## AgInSeTe (R3m), -2.4% (0001) biaxial strain
DFT (r2SCAN) results
lattice constant a: 4.375 Å
cell length c: 22.12 Å
density ρ: 5.830 g/cm^3
⟨dNN⟩: 2.697 Å
distance from tellurium to the closest atom in its first coordination shell: 2.684 Å
longest center-to-vertex distance in the Te coordination polyhedron: 2.728 Å

## ordered Mg0.6Zn0.3Hg0.1S0.2Te0.8 (Cm)
hybrid DFT (HSE06) results
lattice constant a: 36.20 Å
unit-cell edge length b: 4.403 Å
cell length c: 7.627 Å
density ρ: 4.457 g/cm^3
⟨dNN⟩: 2.644 Å
β (conventional cell): 93.99 degrees